Computed values

1. tetragonal (P42/nmc) ZrO2 with Eu on 6.25% of the cation sites and compensating vacancies on 1.56% of the O sites, stress-free, one quasi-random Zr30Eu2O63 cell: r2SCAN meta-GGA (remark: the same calculation in r2SCAN+rVV10 missed its lab check) ΔE vs. Pca2_1 4.8 meV per formula unit
2. Mo(110) with no preadsorbed species, band of the C-H stretch of CH2 bonded to C and two Mo (the lower in wavenumber of 2 such; one mode per cell) at the reacting site after the step Et* → CH2=CH2* + H* (earlier: Et is adsorbed alone), 1.1 nm² cell: rev-vdW-DF2 (remark: not checked against measurements; the product may have lower forms) IR intensity per cell with the field normal to the surface 0.1 km/mol
3. amorphous InGaZnO4, O atom (bonded to 1 In and 3 Zn; 3.72 Å from the defect) at an O vacancy (charge +2; the missing O was bonded to 1 In, 1 Ga and 2 Zn; nearest metals Zn at 2.2 Å, Zn at 2.4 Å, Ga at 2.5 Å, In at 2.6 Å and Ga at 3.5 Å): r2SCAN meta-GGA (remark: not checked against measurements; a learned potential made the glass; without the cell's charged background, about 0.2 eV higher per unit of positive charge; with the core hole its sign may differ) ΔE_B(O 1s, initial state) with respect to the pristine-film O average 0.00 eV, initial-state oxygen 1s core-electron binding energy minus that of the same atom without the defect 0.10 eV
4. amorphous HfAl₂O₅ network, reaction Hf-O + H2 → Hf-H + H-O of one molecule with one Hf-O bond, at one 2.11 Å bond picked as typical, with the attacked Hf bonded to 7 O, and the leaving O to 2 Al and 1 Hf at angles of 100° and 101° to the bond, with the molecule beside it, before it reacts: r2SCAN+rVV10 (remark: a learned potential made the glass; other bonds change too) QTAIM charge of the attacked Hf center 2.63 e, atoms-in-molecules (AIM) net charge of the leaving oxygen -1.54 e, Bader effective charge of the attacking H atom from the molecule 0.00 e, net Bader charge on the transferring H -0.04 e